Computed values

formula	symmetry	system	method	remark	result
MgO	Fm-3m	Sc on Mg's site next to a vacancy of Mg, charge +2, spin 3/2, about C2v symmetry, nucleus: Mg with 6 O at 2.01 to 2.24 Å, 2.24 Å from the atom with the most spin, mean of 2 alike	PBEsol on HSE06 geometries	-	²⁵Mg NQCC 2.41 MHz; spin-up minus spin-down electron count in the atom's Voronoi cell 0.005 electrons
alpha-Al2O3	R-3c	Mg on Al's site next to interstitial Cu, charge -1, spin 1/2, about C3 symmetry, nucleus: Mg with 6 O at 1.91 to 2.20 Å, part of the defect, 2.48 Å from the atom with the most spin	HSE06	this charge is never the stable one	²⁵Mg NQCC 13.1 MHz; nuclear quadrupole coupling asymmetry η 0.00; spin-up minus spin-down electron count in the atom's Voronoi cell 0.001 electrons